Simulation summary

formula; system; functional; remark; ¹⁷O quadrupolar coupling constant C_Q [MHz]; quadrupolar asymmetry parameter η_Q
amorphous InGaZnO4 (cooled at 3 K/ps); "O atom (bonded to 1 In, 1 Ga and 2 Zn; 3.04 Å from the defect) at an O vacancy holding two H (charge 0; as two H on metals; the missing O was bonded to 2 In and 1 Zn; nearest metals In at 2.0 Å, In at 2.1 Å, Zn at 2.2 Å, Ga at 2.9 Å and Zn at 3.3 Å)"; r2SCAN meta-GGA; "such values missed their lab check; a learned potential made the glass"; 2.94; 0.87